Crystal  Symmetry  Theory  Sc 3d orbital occupancy per atom  Sc 3d-band center vs. E_F (occupied states) [eV]  Pd 4d orbital occupancy per atom  Pd 4d-band center vs. E_F (occupied states) [eV]  Zn 3d orbital occupancy per atom  Zn 3d-band center vs. E_F (occupied states) [eV]
orthorhombic ScMg₂Pd₂Zn  #26  DFT (r2SCAN)  1.8  -2.16  9.6  -3.53  10  -7.36